crystal & symmetry & functional & bulk modulus B [GPa] \\
\hline
Ca2HfGeO6 & R3, no. 146 & r2SCAN meta-GGA & 146 \\
ZrSi3 & Cmcm, no. 63 & r2SCAN meta-GGA & 125 \\
Ta6C5 & P3112, no. 151 & r2SCAN meta-GGA & 283 \\
Al5MoO9 & P-3 & r2SCAN meta-GGA & 248 \\